When an O atom (bonded to 1 In, 1 Ga and 1 Zn; 3.01 Å from the defect) at an O vacancy (charge +2; the missing O was bonded to 2 In and 2 Ga; nearest metals In at 2.2 Å, In at 2.5 Å, Ga at 2.5 Å, Ga at 2.6 Å and In at 3.0 Å) in amorphous mixed oxide of indium, gallium and zinc in the atomic proportions 2:1:1 is calculated with LAK on r²SCAN geometries (remark: such values missed their lab check; a learned potential made the glass; includes a lasting rearrangement of the glass), the C_Q (e²qQ/h) of ¹⁷O is -4.29 MHz.
We ran harmonic transition-state theory on optB88-vdW//rev-vdW-DF2 on the reaction between adsorbed cyclo[C(CH(CH₃)₂)CHCC(CH₃)(O)CHCH] and adsorbed O that yields adsorbed cyclo[C(CH(CH₂)(CH₃))CHCC(CH₃)(O)CHCH] and OH on Ru(101̄5) (remark: the same calculation in rev-vdW-DF2 missed its lab check on barriers) and found that its base-10 logarithm of the per-site forward rate constant in s⁻¹ at 200 °C and unit coverages is -1.6, its base-10 logarithm of the per-site forward rate constant in s⁻¹ at 300 °C and unit coverages is 0.8, its base-10 logarithm of the per-site forward rate constant in s⁻¹ at 400 °C and unit coverages is 2.6 and its common logarithm of the rate constant of the back reaction in s⁻¹ per site, at 300 °C and unit coverages is 0.7.
We ran rev-vdW-DF2 on Si-terminated PtSi(011) bearing a CH₂CHCH₂ adlayer (axes b < a < c) (1.58 nm² cell) (remark: the surface itself rearranges) and found that its Φ(θ = 7.6 nm⁻²) is 4.17 eV and its mean Bader charge per adsorbate at 7.6 per nm² is -0.50 e.
We ran rev-vdW-DF2 on cyclo[C(CHCH)CHCHCHCH]* on Mo(110) and found that its net charge of the adsorbed species by Bader analysis is -1.76 e, its work-function difference between the surface with and without the adsorbate, one adsorbate per 1.12 nm² is -0.71 eV and its maximum harmonic vibrational wavenumber of the adsorbate is 3083 1/cm.
We ran ωB97M-V//ωB97X-D3(BJ) on the gas-phase dissociation n-C3F7⁺ → CF3CF2CF + F⁺ (parent molecule: heptafluoropropyl radical) (remark: not checked against measurements) and found that its E_diss at 0 K is 13.11 eV.
We ran DD-RSH-CAM on Ge_Se in zinc monoselenide (ZnSe) and found that its zero-phonon line energy E_ZPL for capture of a hole by the defect with charge -1 is 1.82 eV, its relaxation energy E_rel (hole capture, initial charge -1) is 0.44 eV, its mean phonon energy ħω for hole capture at q = -1 is 21 meV, its lower limit of the Huang-Rhys parameter for hole capture at q = -1 is 21.5, its classical barrier height E_b for nonradiative h⁺ capture at q = -1 is 1.07 eV and its luminescence peak if a centre of charge -1 captures a hole radiatively is 1.38 eV.
When single Cu atom on free-standing monolayer 1H-MoS₂ with a V_MoS6 vacancy complex (one Mo and its six S neighbours missing) is calculated with rev-vdW-DF2 on r²SCAN+rVV10 geometries (remark: the same calculation in r2SCAN+rVV10 missed its lab check; the empty opening is metastable), the maximum binding energy over all sites, relative to the free atom (positive = bound) is 4.73 eV and the energy at the most stable site relative to an adatom on the pristine sheet is -3.38 eV.
When the reaction Co(EtCp)* + H* → Co* + EtCpH* on Co(0001) (EtCpH: 1-ethylcyclopentadiene) is calculated with r²SCAN+rVV10//rev-vdW-DF2 (remark: this method puts whole depositions too far uphill), the reaction energy at infinite separation of the adsorbed species is 0.79 eV.
We ran r²SCAN+rVV10//rev-vdW-DF2 on the reaction Zn(C2H5)* + RhCl3* → Zn(C2H5)Cl* + RhCl2* on Rh(111) (remark: the same calculation in rev-vdW-DF2 missed its lab check; only an estimate, as no saddle converged; the slab's lower magnetic state isn't used; a reactant or product has no intact minimum) and found that its E_a relative to separately adsorbed reactants is 0.00 eV.
When aniline adsorbed on bare Si(100), with buckled dimers (p(2×2)) (coverage 0.85 per nm², intact) is calculated with r²SCAN+rVV10, the net charge of the adsorbed species by Bader partitioning is -1.24 e and the vacuum energy level shift on adsorption is -1.13 eV.
When the gas-phase dissociative ionization e⁻ + Ru(C2Me2)(CO)3 → Ru(CO)3⁺ + MeC≡CMe + 2 e⁻ (C2Me2: 2-butyne) is calculated with ωB97M-V//ωB97X-D3(BJ) (remark: not checked against measurements; far from the other functionals), the thermodynamic threshold energy at 0 K is 8.99 eV.
We ran HSE06 on r²SCAN geometries on an O atom (bonded to 3 Ga at 1.87 to 1.96 Å) in gallium zinc oxide (amorphous, 5 Ga per 1 Zn) (defect-free, quenched sample 1) (remark: such values missed their lab check; a learned potential made the glass) and found that its C_Q (e²qQ/h) of ¹⁷O is 5.54 MHz.